diamond (Fd-3m) with 1.56% of the C atoms replaced by In (2.8×10²¹ cm⁻³), periodic dopants in charge state q = 0, undoped lattice parameters from r2SCAN, w/o SOC / DFT-r2SCAN (remark: not checked against measurements; the valence band edge is ill-defined) / theoretical mean energy of the lowest majority-spin impurity band in the gap (above the valence band edge): 0.16 eV / theoretical bottom of the lowest majority-spin impurity band in the gap (above the valence band edge): -0.12 eV / theoretical top of the lowest majority-spin impurity band in the gap (above the valence band edge): 0.99 eV / filling of the lowest majority-spin impurity band in the gap: 100 % / share on In of the lowest majority-spin impurity band in the gap: 27 % / share on In's neighbors of the lowest majority-spin impurity band in the gap: 37 %
first TS of Si-N bond scission by the HF2⁻ ion in aqueous solution (Si(NH2)2(OH)-NHSiH3 cluster model of silicon nitride), 4 further explicit waters, etchant at 1 mol/L, associative path; at this point: Si-F forms / ωB97M-V/SMD//B3LYP-D4 / Si-N Wiberg bond order (bond to the leaving group): 0.81 / intrinsic atomic orbital charge on the central Si: 1.81 e / intrinsic atomic orbital charge on the leaving N: -1.18 e / Si-F Wiberg bond order (forming bond): 0.15